DFT results

Task: estimate the r2SCAN+rVV10 result for the band of the scissor of AsH2 bonded to Si (one mode per cell) at the reacting site after the step AsH3(g) → AsH2* + H* (at the two atoms of one dimer (bare Si and bare Si)) on clean Si(001)-2×1 (2.4 nm² cell) (remark: not checked against measurements; this method's intensities are noisy on Si and Ge, and weak ones by twofold or more; the product may have lower forms).
Answer: absolute IR intensity A per cell (E-field perpendicular to the surface) 0.3 km/mol

Q: What does r2SCAN+rVV10 give for the band of the antisymmetric deformation of CH3 bonded to Si (6 modes per cell) at the reacting site after the step O-H* + SiMe3Cl → O-SiMe3* + HCl on OH-terminated amorphous SiO2 (4.1 OH nm⁻²) (1.5 nm² cell) (remark: not checked against measurements; one small patch, and a learned potential made the glass; the product may have lower forms)?
A: The absolute IR intensity A per cell (E-field perpendicular to the surface) is 6.4 km/mol.

Task: estimate the rev-vdW-DF2 result for the band of the antisymmetric Si-N stretch of NH bonded to two Si (mixed with the bend of NH bonded to two Si; one mode per cell) at the reacting site after the step N-H* + Hf(NMe2)4 → N-Hf(NMe2)3* + HNMe2 on β-Si3N4(0001) with 6.0 NH2/nm² and 6.0 NH/nm² (1.5 nm² cell) (remark: not checked against measurements; the product may have lower forms).
Answer: absolute IR intensity A per cell (E-field perpendicular to the surface) 1.2 km/mol

Task: estimate the PBEsol result for the band of the umbrella of CH3 bonded to Si (3 modes per cell) at the reacting site after the step Ge-H* + SiMe3(NMe2) → Ge-SiMe3* + HNMe2 on Ge(100)-(2×1), with one H on each dimer atom (1.3 nm² cell) (remark: not checked against measurements; the product may have lower forms).
Answer: absolute IR intensity A per cell (E-field perpendicular to the surface) 5.2 km/mol